First-principles data

ordered CdTe0.75S0.25 (Pm-3m, cubic) / PET-OMat-S (machine-learned potential) / formation energy: -0.28 eV per atom
CuIn3NiPdY3 (P-6, hexagonal) / SevenNet-0 (machine-learned potential) / formation energy: -0.61 eV per atom
AlPt7 (Fm-3m, cubic) / r²SCAN / formation energy: -0.35 eV per atom
As8Mo3Ti (Pm, monoclinic) / PET-MAD-S 1.6 (machine-learned potential) / formation energy: -0.22 eV per atom
GePb11 (P31m, trigonal) / PET-OMAD-S (machine-learned potential) / formation energy: 0.26 eV per atom
FO4SeTl3 (I4/mcm, tetragonal) / vdW-DF2 (remark: doubtful: it includes the strain energy of another functional's geometry) / formation energy: -1.16 eV per atom
InTlF6 (R-3) / HSE06 (remark: doubtful: it includes the strain energy of another functional's geometry) / formation energy: -2.25 eV per atom
Al2Co5V (R-3m, rhombohedral) / r²SCAN (remark: doubtful) / formation energy: -0.33 eV per atom
Sc4TaTiCo6 (I4/mmm) / r²SCAN (remark: doubtful) / formation energy: -0.36 eV per atom
Ti2MoCo6Ni3 (R3m) / LDA (remark: doubtful: it includes the strain energy of another functional's geometry) / formation energy: -0.34 eV per atom
SnGeAs4Se8, sheet / vdW-DF3-opt2 (remark: doubtful: it includes the strain energy of another functional's geometry) / formation energy: -0.13 eV per atom
ordered In0.25Ga0.75P (P3m1, trigonal) / MS2 (remark: doubtful: it includes the strain energy of another functional's geometry) / formation energy: -0.34 eV per atom
CoFe6 (R-3m, rhombohedral) / PBEsol / formation energy: 0.00 eV per atom
CuIr3Si4Zr2 (P-4m2, tetragonal) / OFR2 / formation energy: -0.79 eV per atom
Ga2InNi6 (C2/m, monoclinic) / HSE06 (remark: doubtful: it includes the strain energy of another functional's geometry) / formation energy: -0.15 eV per atom
Ga2VZn (I-4m2, tetragonal) / PET-MAD-S 1.6 (machine-learned potential) / formation energy: -0.15 eV per atom
HfNiRuTi (P4mm, tetragonal) / PBEsol / formation energy: -0.55 eV per atom
CdFe4GaNi2 (P-4m2, tetragonal) / r²SCAN / formation energy: 0.03 eV per atom
AgS2Sb (I4_1/amd, tetragonal) / LDA / formation energy: -0.23 eV per atom [measured: AgS2Sb (phase not stated): formation enthalpy -103 kJ/mol (298 K, EMF)]
AlCoFe (I4mm, tetragonal) / SevenNet-l3i5 (machine-learned potential) (remark: doubtful: it relaxed to a cell whose proportions differ from the given one's by over 8%) / formation energy: -0.35 eV per atom
GaIrMgTi (F-43m, cubic) / PBEsol / formation energy: -0.57 eV per atom
CdCl3 (C2, monoclinic) / HSE06 (remark: doubtful: it includes the strain energy of another functional's geometry) / formation energy: -0.81 eV per atom
BaLaFe2O5 (P4/mmm), spins ferromagnetic / r²SCAN (remark: doubtful: it includes the strain energy of another functional's geometry) / formation energy: -2.45 eV per atom
Mn2SnW3 (Cmmm, orthorhombic) / PBEsol / formation energy: 0.24 eV per atom
MnRuFeAl (F-43m) / PBEsol (remark: not the ground state) / formation energy: -0.26 eV per atom
Hf5Ni4Ge (P4/mmm) / PET-OMat-S (machine-learned potential) / formation energy: -0.40 eV per atom
AsBrTe (P3m1, trigonal) / r2SCAN+D3(BJ) / formation energy: -0.34 eV per atom
Ru2Sc (Fd-3m, cubic) / LDA / formation energy: -0.33 eV per atom
AuGa12PtSr2 (I4/mmm, tetragonal) / PBEsol / formation energy: -0.45 eV per atom
Cu5Ni2Pt7W2 (I-42m, tetragonal) / optB88-vdW (remark: doubtful: it includes the strain energy of another functional's geometry) / formation energy: -0.07 eV per atom
Pd4Ni5 (I4/m) / r²SCAN / formation energy: 0.08 eV per atom
ZnY2Cu2 (P4/mbm) / r²SCAN / formation energy: -0.28 eV per atom